* Ti2GaGe3, (010) film, about 11 Å thick (on the ordered crystal's own axes), with Hf for the outermost Ti: r²SCAN theoretical bandgap 0.0 eV
* Sc-Li-Al compound Sc2LiAl2 (P4/mbm, No. 127): r²SCAN+rVV10 theoretical bandgap 0.0 eV
* Cu-Zn-Al compound Cu4Zn3Al2 (P-3m1, No. 164), (10-10) face, film 10.8 angstroms in thickness: HSE06 theoretical bandgap 0.0 eV
* ordered SnSe1.5Te0.5 (Pmn2_1, No. 31), two-dimensional (2D) nanosheet, 1 ML: r²SCAN+D3(BJ) theoretical bandgap 0.3 eV
* rubidium chromium selenide (RbCrSe2) (R-3m, No. 166), (11-20) face, film 3.8 angstroms in thickness: mBEEF theoretical bandgap 0.0 eV
* lanthanum oxide (La2O) (P4/mmm, No. 123), (110) face, film 12.8 angstroms in thickness: HISS theoretical bandgap 0.0 eV
* barium gold silver germanide (BaAuAgGe2) (I-4m2, No. 119), (100) face, film 9.1 angstroms in thickness: HSE06 theoretical bandgap 0.0 eV
* Ag4Al3 (R3m), (11-20) surface, 4.4 Å film: HSE06 theoretical bandgap 0.0 eV
* CGeSi2 (C2, No. 5), (100) face, film 17.2 angstroms in thickness: HSE06 theoretical bandgap 0.8 eV
* vanadium tungsten silicide (VW4Si10) (Fmmm, No. 69), (010) face, film 7.8 angstroms in thickness: HSE06 theoretical bandgap 0.0 eV
* cesium rubidium indium bromide (CsRbIn2Br4) (C2, No. 5): HSE12s theoretical bandgap 2.8 eV
* VPdAu (I4mm), (110) surface, 3.9 Å film: HSEsol theoretical bandgap 0.0 eV
* SrPtCuAl5 (Imm2), (010) surface, 14.6 Å film: HSE06 theoretical bandgap 0.0 eV
* Co-Pd-Ni compound CoPdNi4 (C2/m, No. 12): HSE06 theoretical bandgap 0.0 eV
* S4SnTe (P2/m, No. 10): r²SCAN+D3(BJ) theoretical bandgap 0.9 eV
* silver oxide (Ag3O4), slab cut parallel to the (010) plane, ca. 9 Å thick, outermost oxygen exchanged for carbon: LDA theoretical bandgap 0.0 eV
* indium copper cobalt antimonide (In3Cu2Co2Sb3) (P3m1, No. 156), (11-20) face, film 6.2 angstroms in thickness: LDA theoretical bandgap 0.0 eV
* mercury indium selenide (Hg2InSe) (C2/m, No. 12), (110) face, film 7.8 angstroms in thickness: HISS theoretical bandgap 1.2 eV
* Mn-Fe-Pd-Ni compound Mn2Fe2PdNi5 (Pmmm, No. 47): BEEF-vdW theoretical bandgap 0.0 eV
* Mg-Pt-Al compound Mg2Pt3Al (Cmmm, No. 65), (010) face, film 18.5 angstroms in thickness: LDA theoretical bandgap 0.0 eV
* Y-Pt-In compound Y2PtIn, slab cut parallel to the (110) plane, ~10 Å thick, indexed on the ordered crystal's axes: r²SCAN theoretical bandgap 0.0 eV
* Rh-Ni-Zn compound Rh4NiZn, slab cut parallel to the (100) plane, film thickness ~13 Å, plane indexed on the ordered lattice, Fe replacing the outermost Ni atoms: HSE06 theoretical bandgap 0.0 eV
* La-Rh-Sn compound La2RhSn4 (Amm2, No. 38), (110) face, film 6.5 angstroms in thickness: r²SCAN (remark: doubtful: the gap is so narrow that the bands may be crossed or inverted) theoretical bandgap 0.0 eV
* strontium iridium germanide (Sr2IrGe) (Amm2, No. 38), (110) face, film 9.5 angstroms in thickness: HSE06 theoretical bandgap 0.0 eV